First-principles data

We ran PBEsol+D3(BJ) on a (11-20)-oriented surface of GaInPAs (space group R3m, rhombohedral) (film thickness 10.4 Å) and found that its calculated energy gap is 0.99 eV.
We ran revTPSS on a (010)-oriented surface of AlIn3As4 (space group Cm, monoclinic) (film thickness 6.3 Å) and found that its electron affinity χ is 4.70 eV.
When LiFeP (space group P4/nmm) is calculated with PBEsol, the mean density of states in a window of roughly ±0.4 eV centred on EF is 0.517 states/eV per atom.
When the point defect Mg_In in AlGaIn2Sb4 (space group Pmm2, orthorhombic) (1/8 substitution) is calculated with PBEsol, the substitutional energy is -0.03 eV.